Computed values

According to ωB97X-D3(BJ), the SiBr$_4$ + SiH$_2$Cl$_2$ → SiHCl$_2$SiBr$_3$ + HBr silylation transition state in the gas phase (singlet path) has a length of the breaking Si–Br bond of 2.70 angstrom, a Mayer bond order for the Si-Br bond being cleaved of 0.56, a length of the breaking H–Si bond of 1.78 angstrom, a Mayer bond order for the H-Si bond being cleaved of 0.29, a Si–Si bond-forming distance of 2.62 angstrom and a Mayer bond index of the incipient Si–Si bond of 0.49.